DFT results

| Crystal | Symmetry | Case | Functional | Remark | Computed smallest valence-to-conduction band gap at the same k-point [eV] | experiment |
|---|---|---|---|---|---|---|
| ScTaN2O | #26 | - | rSCAN | - | 2.291 | - |
| ordered Hg0.4Zn0.6S0.4Te0.6 | #160 | - | r2SCANh | - | 0.210 | - |
| ordered Mg0.75Zn0.25Se | #166 | - | TASK | - | 2.850 | - |
| CsAgO2 | #15 | same cell size and shape as RbAgO2 | HSE06 | - | 3.022 | - |
| ordered Cd0.5Zn0.5S0.75Se0.25 | #160 | - | r2SCAN | - | 1.624 | - |
| FrNa2AsS4 | #121 | under biaxial strain of +2.25% in the (100) plane | HSE06 | - | 3.346 | - |
| tetragonal perovskite potassium niobate | - | under uniaxial strain of -3% in the [001] direction | optB88-vdW | doubtful | 2.121 | - |
| ScInGaN3 | #156 | P = 12 GPa | QSGW | - | 3.623 | - |
| AlBN2 | #160 | P = 5 GPa | r2SCAN | - | 4.444 | - |
| ordered MgSn0.5Si0.5N2 | #121 | P = 2 GPa | DD-RSH-CAM | - | 3.929 | - |
| 4H-tin disulfide | - | under uniaxial strain of -1.2% in the [11-20] direction | HSE06+D3(BJ) | - | 2.413 | unstrained SnS2 (CdI2 type (C6), P-3m1): smallest direct gap = 2.88 eV (direct transition, optical absorption) |
| ordered Rb1.5K0.5O | #115 | - | PBEsol | - | 1.537 | - |
| Cd3Se2Te | #5 | - | PBE0-1/3+SOC | - | 1.683 | - |
| layered hexagonal MgMoN2 | - | P = 3 GPa | HSE06 | - | 2.396 | - |
| titanite-type CaGe2O5 | #15 | under uniaxial strain of -2% in the [010] direction | RS-DDH | - | 5.797 | - |
| AuAlS2 | #166 | - | DD-r2SCANH | - | 3.304 | - |